Calculated properties

## gas-phase ion-pair formation e⁻ + Htriaz → (CH3)2CHNHNNC(CH3)2⁺ + H⁻ + e⁻, parent molecule: 1,3-diisopropyltriazene
ωB97M-V//ωB97X-D3(BJ) results
remark: not checked against measurements
thermochemical threshold energy at 0 K: 8.51 eV

## the gas-phase dissociative electron attachment e⁻ + BBr3(py) → BBr2(py) + Br⁻, py: pyridine
ωB97M-V//ωB97X-D3(BJ) results
remark: not checked against measurements
thermochemical threshold energy at 0 K: -0.29 eV

## the gas-phase ion-pair formation e⁻ + InFCl2 → InCl2⁺ + F⁻ + e⁻
CCSD(T)//ωB97X-D3(BJ) results
remark: not checked against measurements
thermochemical threshold energy at 0 K: 9.32 eV

## Mo⁻ production from gas-phase MoS by electron attachment with S atom loss
B2GP-PLYP-D3(BJ)//ωB97X-D3(BJ) results
remark: not checked against measurements
thermochemical threshold energy at 0 K: 3.20 eV

## the gas-phase dissociative ionization e⁻ + AlMeF2 → AlF2 + CH3⁺ + 2 e⁻
B2GP-PLYP-D3(BJ)//ωB97X-D3(BJ) results
remark: not checked against measurements
thermochemical threshold energy at 0 K: 13.33 eV

## the gas-phase dissociative electron attachment e⁻ + i-C3F7OCH3 → CH3OC(CF3)2⁻ + F, parent molecule: heptafluoroisopropyl methyl ether
B2GP-PLYP-D3(BJ)//ωB97X-D3(BJ) results
remark: not checked against measurements
thermochemical threshold energy at 0 K: 2.47 eV

## gas-phase dissociative electron attachment e⁻ + WCl5(OEt) → WCl4(OEt) + Cl⁻
r2SCAN-D4//ωB97X-D3(BJ) results
remark: not checked against measurements
thermochemical threshold energy at 0 K: -0.91 eV

## gas-phase dissociative electron attachment e⁻ + W(NtBu)(NMe2)2 → W(NtBu)(NMe2)⁻ + NMe2
B2GP-PLYP-D3(BJ)//ωB97X-D3(BJ) results
remark: not checked against measurements; a ground state's spin is unsure
thermochemical threshold energy at 0 K: 3.29 eV

## gas-phase electron-impact dissociative ionization HfCl$_{3}$(NCO) + e⁻ → Cl⁺ + HfCl$_{2}$(NCO) + 2e⁻
B2GP-PLYP-D3(BJ)//ωB97X-D3(BJ) results
remark: not checked against measurements
thermochemical threshold energy at 0 K: 18.19 eV

## gas-phase dissociative ionization e⁻ + Si(NEt2)(OMe)2 → Si(NEt2)(OMe)⁺ + OCH3 + 2 e⁻
B2GP-PLYP-D3(BJ)//ωB97X-D3(BJ) results
remark: not checked against measurements
thermochemical threshold energy at 0 K: 10.52 eV

## SiI$_{2}$⁻ + I dissociation channel of electron attachment to an isolated SiI$_{3}$ molecule
r2SCAN-D4//ωB97X-D3(BJ) results
remark: not checked against measurements
thermochemical threshold energy at 0 K: -0.10 eV

## electron-impact dissociative attachment of CH$_{4}$ gas forming CH$_{3}$ and H⁻
B2GP-PLYP-D3(BJ)//ωB97X-D3(BJ) results
remark: not checked against measurements
thermochemical threshold energy at 0 K: 3.85 eV

## gas-phase dissociative ionization e⁻ + RuCpCl(CO) → RuCpCl⁺ + CO + 2 e⁻
PBE0-D3(BJ)//ωB97X-D3(BJ) results
remark: not checked against measurements
thermochemical threshold energy at 0 K: 9.28 eV

## the gas-phase dissociative electron attachment e⁻ + BMe2(NCO) → BMe(NCO) + CH3⁻
ωB97M-V//ωB97X-D3(BJ) results
remark: not checked against measurements
thermochemical threshold energy at 0 K: 4.39 eV

## dissociative electron capture by gaseous AuCl(PF$_{3}$) to form the AuCl⁻ anion and neutral PF$_{3}$
ωB97M-V//ωB97X-D3(BJ) results
remark: not checked against measurements
thermochemical threshold energy at 0 K: 0.17 eV

## the gas-phase dissociative ionization e⁻ + SeO2(OH) → SeO2 + OH⁺ + 2 e⁻
CCSD(T)//ωB97X-D3(BJ) results
remark: not checked against measurements
thermochemical threshold energy at 0 K: 13.86 eV